DFT results

| Crystal | Case | Method | Remark | Result |
|---|---|---|---|---|
| hydroxylated α-Al<sub>2</sub>O<sub>3</sub>(0001) slab carrying 15.3 bridging OH groups per square nanometer of surface | F atom (in a molecule with no bond to the surface; bonded to C; one of 6 alike) of intact adsorbed hexafluoroacetylacetone (enol), surface coverage 0.73 nm⁻² | HSE06 ΔSCF on r2SCAN+rVV10 geometries | its lab check passed, but had no case like this; at best metastable, as a reacted form is lower; less sure, as electrons probably drifted into a level that the hole pulls down | core-level F 1s binding energy (from the vacuum level of the adsorbate-free surface, calibrated to one measured line) 693.56 eV |
| amorphous In-Ga-Zn oxide (In:Ga:Zn = 3:1:1) | Zn atom (bonded to 5 O at 1.97 to 2.15 Å), defect-free, quenched sample 2 | HSE06 on r2SCAN geometries | such values missed their lab check; a learned potential made the glass; the sign means little, as η is near 1 | quadrupole coupling C_Q of ⁶⁷Zn 21.9 MHz |
| interstitial H near the interface of amorphous Al2O3 on amorphous SiO2 | 0.3 Å into the amorphous SiO2 from interface 2, bonded to 1 O at charge +1, bonded to 1 Al at charge -1 | HSE06 | one site in one model; the H stays a proton, with its electrons on the stack's own atoms; this method missed its lab check | isotropic Si-29 hyperfine coupling of the atom with the most spin (charge state 0) -1158.5 MHz |
| V_O near the interfaces of a HfO<sub>2</sub>/SiO<sub>2</sub> bilayer on Si(110) | 3.5 Å into the amorphous HfO2 from interface 2, the first interface of SiO2 with HfO2, at a site bonded to 3 Hf, Fermi level at the VBM of Si, against O2 molecules | r2SCAN | one site in one model; a nearby site is lower; a lower state of another sort isn't counted; not checked against measurements | formation energy (charge 0) 6.80 eV |